Task: estimate the PBEsol result for the (110) surface of rock-salt TaC (Fm-3m) (9.4 Å film).
Answer: E_surf 3.58 J m⁻²
Measurements on TaC (phase not stated) find a mean surface energy of 1.29 J/m² (1373 K).

Q: What does MACE-MPA-0 (machine-learned potential) give for the (010) surface of SrCaSi (Pnma) (9.8 Å film)?
A: The E_surf is 0.65 J m⁻².

Task: estimate the MACE-MPA-0 (machine-learned potential) result for the (11-20) facet of hexagonal Y2O3 (P-3m1) (thickness t = 3.6 Å).
Answer: E_surf 1.14 J m⁻²
As measured, Y2O3 (cubic, Ia-3) has a mean surface energy of 1.66 J/m² (surface enthalpy).

Task: estimate the BLYP result for the (1 0 0) facet of intermetallic Pt3Au2Cu (C2/m) (thickness t = 12.9 Å) (remark: doubtful: it includes the strain energy of another functional's geometry).
Answer: E_surf 1.04 J m⁻²

Q: What does r²SCAN give for the (010) surface of NbVO5 (Cm) (9.3 Å film)?
A: The E_surf is 0.71 J m⁻².

Q: What does PBE give for the (1 0 0) facet of ordered Mg0.6Zn0.4O (C2/m) (thickness t = 12.9 Å) (remark: doubtful: it includes the strain energy of another functional's geometry)?
A: The E_surf is 2.61 J m⁻².

Task: estimate the PBE result for the (001) surface of Fe (Fd-3m) (7.7 Å film).
Answer: E_surf 2.56 J m⁻²
In experiments on Fe (Im-3m), the mean surface energy is 1.95 J/m².

Task: estimate the PBE result for the (10-10) facet of intermetallic CoFe (R-3m) (thickness t = 4.3 Å) (remark: doubtful: it includes the strain energy of another functional's geometry).
Answer: E_surf 2.73 J m⁻²

Task: estimate the PBE result for the (0 1 0) facet of ordered AlP0.25As0.75 (Cm) (thickness t = 4.0 Å).
Answer: E_surf 0.59 J m⁻²

Q: What does PBEsol give for the (110) surface of RuIrSi2 (P4/mmm) (6.3 Å film)?
A: The E_surf is 1.12 J m⁻².

Q: What does PET-MAD-S 1.6 (machine-learned potential) give for the (1 0 0) facet of Ga2Al3PAs4 (I-4m2) (thickness t = 6.0 Å)?
A: The E_surf is 0.86 J m⁻².

Q: What does PBEsol give for the (10-10) facet of platinum telluride (PtTe) (P63/mmc) (thickness t = 14.6 Å)?
A: The E_surf is 0.52 J m⁻².

Task: estimate the SevenNet-l3i5 (machine-learned potential) result for the (0 0 1) facet of beta-SbO2 (C2/c) (thickness t = 11.8 Å).
Answer: E_surf 0.92 J m⁻²

Task: estimate the AM05 result for the (1 0 0) facet of HgZn4Se4Te (Imm2) (thickness t = 6.3 Å) (remark: doubtful: it includes the strain energy of another functional's geometry).
Answer: E_surf 0.34 J m⁻²

Q: What does PBE give for the (0 0 1) facet of intermetallic Ru2Pt (Immm) (thickness t = 12.4 Å)?
A: The E_surf is 3.17 J m⁻².

Task: estimate the LDA result for the (10-10) facet of intermetallic CaGa2 (P63/mmc) (thickness t = 15.7 Å) (remark: doubtful: it includes the strain energy of another functional's geometry).
Answer: E_surf 1.58 J m⁻²

Q: What does SevenNet-0 (machine-learned potential) give for the (1 0 0) facet of Hf2Zr4C3N3 (C2/m) (thickness t = 14.7 Å)?
A: The E_surf is 2.63 J m⁻².

Q: What does PET-OMat-S (machine-learned potential) give for the (1 1 0) facet of L10 NiFe (thickness t = 5.2 Å)?
A: The E_surf is 2.49 J m⁻².

Task: estimate the r²SCAN result for the (1 0 0) facet of ordered TiSe0.5S0.5 (Imm2) (thickness t = 5.0 Å) (remark: doubtful: it includes the strain energy of another functional's geometry).
Answer: E_surf 1.27 J m⁻²

Task: estimate the PBEsol result for the (11-20) facet of InAlPSb (R3m) (thickness t = 4.3 Å).
Answer: E_surf 0.52 J m⁻²

Q: What does PBE give for the (1 1 0) facet of zinc-blende GaN (thickness t = 6.4 Å)?
A: The E_surf is 1.68 J m⁻².

Q: What does PBEsol give for the (0 1 0) facet of PdSeS (Pca21) (thickness t = 11.4 Å)?
A: The E_surf is 0.87 J m⁻².

Task: estimate the r²SCAN result for the (0 1 0) facet of tin lead silicide (Sn2PbSi) (P21/m) (thickness t = 4.4 Å).
Answer: E_surf 0.49 J m⁻²

Q: What does PW91 give for the (11-20) facet of titanium sulfide (TiS) (P-6m2) (thickness t = 8.0 Å) (remark: doubtful: it includes the strain energy of another functional's geometry)?
A: The E_surf is 1.72 J m⁻².